{"compound": "bare a-HfO2", "system": "reaction Ru(dmbd)(CO)3 → RuC9H10O3* (in which its C bonds to the surface's O; Ru(dmbd)(CO)3 = tricarbonyl(2,3-dimethylbutadiene)ruthenium), 1.19 nm² periodic slab, gas held at 10 Pa", "method": "transition-state theory on r²SCAN+rVV10", "remark": "this method missed its lab check on sticking probabilities; one patch of a glass that a learned potential made", "Arrhenius E_a of the reaction from the adsorbed state at 250 °C [eV]": 0.51, "lg(A/s⁻¹) for the forward reaction of the adsorbed reactant, T = 250 °C": 11.7, "log k (base 10, k in s⁻¹) for the surface reaction from the adsorbed state at 250 °C": 6.8, "lg(k_rev/s⁻¹), T = 250 °C": 5.6, "base-10 logarithm of the per-site forward rate in s⁻¹ at 250 °C, assuming no reverse reaction": 3.9}